r2SCAN+SOC run on Cs2Rh2Se3S (Cm) (remark: doubtful: it includes the strain energy of another functional's geometry) finished: formation energy per atom = -0.83 eV per atom
PBEsol run on tin carbide (C2/m) finished: formation energy per atom = 0.72 eV per atom
PBEsol run on Mg4YPt2 (P42/mnm) finished: formation energy per atom = -0.63 eV per atom
HSE06 run on MgLa2PtO6 (P21/c) finished: formation energy per atom = -2.59 eV per atom
PET-OMAD-S (machine-learned potential) run on LiAl4InS4Se4 (P-42m) finished: formation energy per atom = -0.92 eV per atom
rMS-RPBEl run on HfZr2TiO8 (C222) finished: formation energy per atom = -3.23 eV per atom
r²SCAN run on Ba2Mg6SiGe2 (Amm2) finished: formation energy per atom = -0.36 eV per atom
HSE06 run on YAlCO (P63mc) finished: formation energy per atom = -1.78 eV per atom
r2SCAN+D3(BJ) run on Cs2CaCd2S4 (C2/m) finished: formation energy per atom = -1.47 eV per atom
PET-OMat-S (machine-learned potential) run on Mn3Fe6Co4Ni2 (P-1) finished: formation energy per atom = 0.05 eV per atom
r²SCAN run on Y3PdIn2Al3 (P-62m) finished: formation energy per atom = -0.74 eV per atom
LDA run on PuZn2 (Fd-3m) (remark: doubtful: it includes the strain energy of another functional's geometry) finished: formation energy per atom = -0.16 eV per atom
r²SCAN run on LaPtPdIn (R3m) finished: formation energy per atom = -0.94 eV per atom
LDA run on KYTe4 (P4/nbm) finished: formation energy per atom = -0.98 eV per atom
WC run on Si6CGe5 (C2) (remark: doubtful: it includes the strain energy of another functional's geometry) finished: formation energy per atom = 0.10 eV per atom
PBEsol run on La2Pt8Cu2AlGa3 (Pm) finished: formation energy per atom = -0.74 eV per atom
vdW-DF-cx run on Ti3ZnAl2 (P4/mmm) (remark: doubtful: it includes the strain energy of another functional's geometry) finished: formation energy per atom = -0.35 eV per atom
MACE-MPA-0 (machine-learned potential) run on Ba3TiAl2O9 (P-3m1) finished: formation energy per atom = -2.84 eV per atom
r2SCAN+D3(BJ)-ATM run on Sc2O2ClBr (Pmm2) finished: formation energy per atom = -3.25 eV per atom
PBEsol run on ScPt2Zn (P4/mmm) finished: formation energy per atom = -0.95 eV per atom
MACE-MPA-0 (machine-learned potential) run on VRu2Si (P42/mmc) finished: formation energy per atom = -0.52 eV per atom
MACE-MPA-0 (machine-learned potential) run on SnPtO4 (I41md) finished: formation energy per atom = -1.19 eV per atom
r²SCAN run on YTi2Rh2 (I4/mmm) finished: formation energy per atom = -0.72 eV per atom
OFR2 run on Ba2Cu4Zn5 (C2/m) (remark: doubtful: it includes the strain energy of another functional's geometry) finished: formation energy per atom = -0.09 eV per atom
r2SCAN+D3(BJ)-ATM run on KTlSe2 (I4/mcm) finished: formation energy per atom = -0.82 eV per atom
HSE06 run on In4AlN2As3 (R3m) (remark: doubtful: it includes the strain energy of another functional's geometry) finished: formation energy per atom = -0.09 eV per atom
PBEsol run on Sr2AgPdNi2Au6 (C2) finished: formation energy per atom = -0.35 eV per atom
rVV10 run on InBi2Se4 (R-3m), sheet, 1-layer-thick film finished: formation energy per atom = -0.32 eV per atom
r²SCAN run on Sc3Au2Cu (P-3m1) finished: formation energy per atom = -0.68 eV per atom
HSE06 run on Ag8Cu (R-3) (remark: doubtful: it includes the strain energy of another functional's geometry) finished: formation energy per atom = 0.03 eV per atom
rev-vdW-DF2 run on NbPdTe2 (P21/c) (remark: doubtful: it includes the strain energy of another functional's geometry) finished: formation energy per atom = -0.34 eV per atom
HSE06 run on Pd2NiSiGe3 (Cm) (remark: doubtful: it includes the strain energy of another functional's geometry) finished: formation energy per atom = -0.30 eV per atom